Calculated properties

With HSE06 hybrid DFT, we obtain for P on Si's site next to interstitial C in 4H-SiC [P63mc] (4H polytype, charge +1, spin 1, on the hexagonal site of Si, about Cs symmetry, nucleus: Si with 4 C at 1.79 to 1.88 Å, 1.79 Å from the atom with the most spin, mean of 2 alike) (remark: the isotropic part lacks core polarization) a ²⁹Si HFC A$_{xx}$ (principal value of smallest magnitude) of -26.9 MHz, a median-magnitude eigenvalue of A(²⁹Si) of -27.4 MHz and a largest-magnitude principal component of A(²⁹Si) of -40.2 MHz.

With r2SCAN-D4//ωB97X-D3(BJ), we obtain for the gas-phase dissociative electron attachment e⁻ + SnH3Et → SnH3 + C2H5⁻ (remark: not checked against measurements) an E$_{th}$ (thermochemical, 0 K) of 2.88 eV.

Calculations on the Au$_{\mathrm{Si}}$–C$_{\mathrm{i}}$ pair in Si (charge 0, spin 3/2, about Cs symmetry, nucleus: Si with 4 Si at 2.32 to 2.36 Å, 3.39 Å from the atom with the most spin, mean of 2 alike) with DD-PBE0 on HSE06 geometries (remark: a state with opposed spins is lower; the ground state is unsure; the isotropic part lacks core polarization) yield a ²⁹Si a$_{iso}$ of -12.7 MHz and an anisotropic part b of the silicon-29 hyperfine interaction (where A∥ = a + 2b) of -3.15 MHz.

With r2SCAN meta-GGA, we obtain for an O atom (bonded to 1 In and 2 Ga; 2.09 Å from the defect) at an O vacancy (charge +2; the missing O was bonded to 2 In, 1 Ga and 1 Zn; nearest metals Ga at 2.1 Å, In at 2.2 Å, In at 2.7 Å, Zn at 2.9 Å and Ga at 3.1 Å) in underdense amorphous InGaZnO$_4$ of density 4.75 g/cm³ (remark: such values missed their lab check; a learned potential made the glass; includes a lasting rearrangement of the glass) a ¹⁷O NMR quadrupolar coupling parameter C_Q of 5.11 MHz and a quadrupolar asymmetry of 0.80.

With rev-vdW-DF2, we obtain for surface-bound CH on the mixed N/Ti-terminated (100) plane of TiN (1.07 nm² cell) a WF at 7.5 per nm² of 4.07 eV, a mean net charge per adsorbate from Bader analysis, coverage 7.5 per nm² of -0.28 e, a WF at 9.3 per nm² of 3.90 eV, a mean net charge per adsorbate from Bader analysis, coverage 9.3 per nm² of -0.25 e, a WF at 11.2 per nm² of 3.81 eV and a mean net charge per adsorbate from Bader analysis, coverage 11.2 per nm² of -0.24 e.

With HSE06 hybrid DFT, we obtain for the point defect Al$_{\mathrm{i}}$ in InN (remark: a further charge may be stable; a lower state may be missing; this method missed its lab check) a most positive stable charge state of 3 e and a lowest stable charge state of 0.00 e.

Calculations on C on N's site next to C on Si's site in β-Si3N4 [P63/m] (charge 0, Cs symmetry) with PBEsol at r2SCAN's lattice yield an average C–N distance over 3 N neighbors of the defect C atom closest to N of 1.535 Å and a carbon–carbon bond distance in the defect centre of 1.541 Å.

With r2SCAN+rVV10, we obtain for indium-doped wurtzite AlN (33.3% of cation sites) ((0001) film at +2% biaxial strain, one quasi-random Al32In16N48 cell, uniform polarization reversal through the layered hexagonal structure) a mean anion travel with respect to the cation sublattice of 1.177 Å and a path-averaged effective charge of an anion of -3.03 e.